Calculated properties

## CoCa₂O₂Br₂ (space group I4/mmm)
r2SCAN+rVV10 results
volume: 18.1 Å³ per atom

## CrCs₄P₂Cl₂ (space group C2/m)
r2SCAN+rVV10 results
remark: the magnetic order is undecided
largest atomic moment: 2.34 μB
magnetisation: 0.07 T
size of the spin polarisation at Fermi level: 100 %
lead of parallel spins over the best other order: 0.0 meV per magnetic atom

## yttrium tungsten boride YWB₄ (space group Cmmm)
GGA-PBE results
volume: 10.6 Å³ per atom

## AlCrO₇As (space group P1), element: Li
r2SCAN+U results
mean binding energy of Li in the voids: 4.06 eV per atom
mean voltage on filling with Li: 4.06 V
swelling on filling with Li: -2.5 %
Li atoms taken up per formula unit: 1
energy above rivals once filled with Li: 50 meV per atom

## indium molybdenum bromide In₃MoBr₅ (space group C2/m)
r2SCAN+U results
largest atomic moment: 2.88 μB
magnetisation: 0.00 T
lead of parallel spins over the best other order: -49 meV per magnetic atom

## ruthenium vanadium antimonide Ru₂VSb (space group Fm3̄m)
r²SCAN results
bulk modulus: 218 GPa

## cesium iron arsenide Cs₃Fe₈As₈ (space group P4/mmm)
r²SCAN results
formation energy: -0.31 eV per atom

## platinum rhodium oxide PtRh₂O₄ (space group R3̄m)
r²SCAN results
formation energy: -0.72 eV per atom

## cubic MgSiO₃ perovskite
r²SCAN results
net magnetic moment: 0.00 μB per atom

## NaBSe₂ (space group C2/m)
r²SCAN results
density: 2.99 g/cm³

## scandium nickel silicide Sc₅NiSi₃ (space group P6₃/mcm)
GGA-PBE results
formation energy: -0.66 eV per atom

## rubidium chromium oxide Rb₂CrO₃ (space group Cmcm)
r2SCAN+U results
largest atomic moment: 1.42 μB
magnetisation: 0.00 T
lead of parallel spins over the best other order: -49 meV per magnetic atom

## lithium yttrium sulfide Li₅YS₄ (space group R3m)
r²SCAN results
volume: 18.3 Å³ per atom

## rubidium iron zinc phosphide RbFeZnP₂ (space group Cccm)
r²SCAN results
lead of parallel spins over the best other order: -415 meV per magnetic atom

## SbC₂H₅Cl₂ (space group P1̄)
r2SCAN+rVV10 results
density: 2.65 g/cm³
energy above competing phases: 65 meV/atom
cohesive energy: 3.64 eV/atom

## lanthanum iron tungsten nitride La₂FeWN₅ (space group P4/mmm)
r²SCAN results
volume: 13.2 Å³ per atom